Computed values

Q: What does GGA-PBEsol give for orthorhombic Nb₃Al₅ [Pmmm] (-0.75% biaxial strain in the (001) plane) (remark: doubtful)?
A: The strain energy is 1.354 meV/atom.

Q: What does PET-OMat-S (machine-learned potential) give for monoclinic ordered Ge₁.₅Si₁.₅N₄ [Pm] (+1.5% biaxial strain in the (100) plane)?
A: The strain energy is 6.020 meV/atom and the ⟨σ_∥⟩ (tension positive) is 5.464 GPa.

Q: What does GGA-PBEsol give for rhombohedral ZnGaAlO₄ [R3m] (+1.12% shear strain between [11-20] and [1-100])?
A: The strain energy is 0.197 meV/atom and the shear stress σ_s is 0.548 GPa.

Task: estimate the rev-vdW-DF2 result for orthorhombic BN [Fmm2] (+2.4% biaxial strain in the (010) plane).
Answer: strain energy 32.19 meV/atom and ⟨σ_∥⟩ (tension positive) 23.00 GPa

Task: estimate the GGA-PBE result for orthorhombic ordered ZnS₀.₂Se₀.₆Te₀.₂ [Imm2] (+0.8% biaxial strain in the (001) plane).
Answer: strain energy 0.689 meV/atom and ⟨σ_∥⟩ (tension positive) 0.575 GPa

Task: estimate the GGA-PBEsol result for monoclinic NaTlSb₂Se₄ [C2/m] (-1% uniaxial strain along [001]).
Answer: strain energy 0.416 meV/atom and uniaxial stress (+ tensile, − compressive) -0.479 GPa

Task: estimate the GGA-PBE result for Al3PN2 [Cmc21] (-1.5% uniaxial strain along [001]).
Answer: strain energy 2.122 meV/atom and uniaxial stress (+ tensile, − compressive) -3.330 GPa

Task: estimate the PET-OMat-S (machine-learned potential) result for monoclinic MnCoFe₂ [C2/m] (+3.38% shear strain between [100] and [010]).
Answer: strain energy 2.156 meV/atom and shear stress σ_s 1.837 GPa

Q: What does PET-OMat-S (machine-learned potential) give for hexagonal NaSb₃O₉ [P6/mmm] (+2% biaxial strain in the (0001) plane, other dimensions held)?
A: The strain energy is 12.21 meV/atom and the ⟨σ_∥⟩ (tension positive) is 6.276 GPa.

Task: estimate the MACE-MPA-0 (machine-learned potential) result for cubic Sc₆InSnC₂ [Fm3̄m] (+2% uniaxial strain along [110]).
Answer: strain energy 4.457 meV/atom and uniaxial stress (+ tensile, − compressive) 3.774 GPa

Task: estimate the SevenNet-0 (machine-learned potential) result for orthorhombic MnFe₂ [Fmmm] (+1.5% shear strain between [001] and [100]) (remark: doubtful: it relaxed to a cell whose proportions differ from the given one's by over 8%).
Answer: strain energy 0.853 meV/atom and shear stress σ_s 1.663 GPa

Task: estimate the CHGNet 0.3.0 (machine-learned potential) result for monoclinic La₄B₂N₅ [C2/m] (-1.6% uniaxial strain along [100]).
Answer: strain energy 0.873 meV/atom and uniaxial stress (+ tensile, − compressive) -1.145 GPa

Q: What does BLYP give for tetragonal Ba₂TiSnO₆ [P4/mmm] (+2% biaxial strain in the (001) plane, other dimensions held)?
A: The strain energy is 10.27 meV/atom and the ⟨σ_∥⟩ (tension positive) is 5.372 GPa.

Q: What does PET-OMAD-S (machine-learned potential) give for 3C-SiC (-1.5% uniaxial strain along [001], other dimensions held)?
A: The strain energy is 2.696 meV/atom and the uniaxial stress (+ tensile, − compressive) is -5.590 GPa.

Q: What does GGA-PBE give for SnSi4C5 [P3m1] (-3.6% biaxial strain in the (0001) plane, other dimensions held)?
A: The strain energy is 51.96 meV/atom and the ⟨σ_∥⟩ (tension positive) is -21.24 GPa.

Task: estimate the SevenNet-0 (machine-learned potential) result for Sn3STe2 [P-3m1] (-2% uniaxial strain along [0001]).
Answer: strain energy 0.859 meV/atom and uniaxial stress (+ tensile, − compressive) -0.432 GPa

Q: What does GGA-PBEsol give for K2BiSbO6 [R3] (-3% biaxial strain in the (10-10) plane)?
A: The strain energy is 9.674 meV/atom and the ⟨σ_∥⟩ (tension positive) is -3.174 GPa.

Task: estimate the DFT-LDA result for rock-salt LiH (-1.5% uniaxial strain along [110]).
Answer: strain energy 0.610 meV/atom and uniaxial stress (+ tensile, − compressive) -1.735 GPa

Task: estimate the MACE-MPA-0 (machine-learned potential) result for alpha-ThSi2-type LaSi₂ [I4₁/amd] (+2.25% shear strain between [110] and [001]).
Answer: strain energy 1.694 meV/atom and shear stress σ_s 1.133 GPa

Q: What does DFT-LDA give for a two-dimensional structure of Zn₂NBr (+1% biaxial strain in its plane)?
A: The strain energy is 2.338 meV/atom and the average in-plane stress (tensile positive) is 1.425 N/m.

Q: What does MACE-MPA-0 (machine-learned potential) give for monoclinic ordered Hf₀.₅Ti₀.₅O₂ [C2/m] (-2.4% biaxial strain in the (001) plane)?
A: The strain energy is 11.47 meV/atom and the ⟨σ_∥⟩ (tension positive) is -5.878 GPa.

Task: estimate the PET-MAD-S 1.6 (machine-learned potential) result for orthorhombic ZrAlB₄ [Pmmm] (+2% biaxial strain in the (001) plane, other dimensions held).
Answer: strain energy 9.989 meV/atom and ⟨σ_∥⟩ (tension positive) 8.116 GPa

Q: What does MACE-MPA-0 (machine-learned potential) give for Ir3Rh [C2/m] (+2.25% shear strain between [100] and [010])?
A: The strain energy is 4.157 meV/atom and the shear stress σ_s is 4.136 GPa.

Task: estimate the SevenNet-l3i5 (machine-learned potential) result for a two-dimensional structure of MnNiP₂S₆ (-2% uniaxial strain along a shortest lattice vector).
Answer: strain energy 1.809 meV/atom and uniaxial stress as force per unit width (positive for tension) -0.977 N/m

Q: What does GGA-PBEsol give for hexagonal RbPb₂PBr₂ [P6̄m2] (+2% biaxial strain in the (0001) plane, other dimensions held)?
A: The strain energy is 4.768 meV/atom and the ⟨σ_∥⟩ (tension positive) is 1.230 GPa.

Q: What does MACE-MPA-0+D3(BJ) (machine-learned potential) give for monoclinic Ba₂SrTi₃O₉ [Pm] (-2.4% biaxial strain in the (001) plane)?
A: The strain energy is 10.71 meV/atom and the ⟨σ_∥⟩ (tension positive) is -5.986 GPa.

Q: What does PET-OMAD-S (machine-learned potential) give for monoclinic ordered Ga₀.₈₇₅Al₀.₁₂₅P₀.₃₇₅As₀.₆₂₅ [Pm] (-1% biaxial strain in the (001) plane)?
A: The strain energy is 2.177 meV/atom and the ⟨σ_∥⟩ (tension positive) is -1.628 GPa.

Q: What does MEAM (force field) give for tetragonal Mn₂FeCo [P4/mmm] (+1% uniaxial strain along [001])?
A: The strain energy is 0.354 meV/atom and the uniaxial stress (+ tensile, − compressive) is 0.951 GPa.

Q: What does GGA-PBE give for RbAgGeF6 [P3m1] (+1.6% uniaxial strain along [0001], other dimensions held)?
A: The strain energy is -0.240 meV/atom and the uniaxial stress (+ tensile, − compressive) is 0.248 GPa.

Task: estimate the PW91 result for β-cristobalite SiO2 [I-42d] (+0.5% biaxial strain in the (001) plane).
Answer: strain energy 0.013 meV/atom and ⟨σ_∥⟩ (tension positive) 0.234 GPa

Task: estimate the GGA-PBEsol result for Hf2SnGeO8 [Immm] (+2.4% uniaxial strain along [100], other dimensions held).
Answer: strain energy 8.795 meV/atom and uniaxial stress (+ tensile, − compressive) 10.35 GPa

Task: estimate the GFN1-xTB (tight binding) result for tetragonal ZrSi₄GeN₈ [I4̄] (-1.6% biaxial strain in the (001) plane).
Answer: strain energy 3.220 meV/atom and ⟨σ_∥⟩ (tension positive) -2.881 GPa